Calculated properties

We ran r2SCAN meta-GGA on ordered Sn0.2Ge0.8 (Imma, #74) (remark: without LO-TO splitting) and found that its highest Γ-point phonon frequency is 276 cm^-1. We ran HISS+SOC on NaAg4Cl5 (I4/mmm) (remark: without LO-TO splitting) and found that its highest Γ-point phonon frequency is 199 cm^-1. When Zr6AuP2 (P-62m, #189) is calculated with DFT (PBEsol) (remark: without LO-TO splitting), the highest Γ-point phonon frequency is 309 cm^-1. When Sc3Ru2Ni (Cmmm) is calculated with PET-OMat-S (machine-learned potential) (remark: without LO-TO splitting), the highest Γ-point phonon frequency is 259 cm^-1. We ran HSE06 hybrid DFT on Y2NiZnC (P4/mmm) (remark: without LO-TO splitting) and found that its highest Γ-point phonon frequency is 706 cm^-1. When CuInSSe (I212121, #24) is calculated with vdW-DF3-opt2 (remark: without LO-TO splitting), the highest Γ-point phonon frequency is 291 cm^-1. When Ti3MoIr2 (Cmmm, #65) (-1% equibiaxial strain in (001)) is calculated with DFT (PBEsol) (remark: without LO-TO splitting), the highest Γ-point phonon frequency is 302 cm^-1. We ran DFT (PBEsol) on ordered In0.5Ga0.5Sb0.75As0.25 (P3m1, #156) (-3% equibiaxial strain in (0001)) (remark: without LO-TO splitting) and found that its highest Γ-point phonon frequency is 221 cm^-1.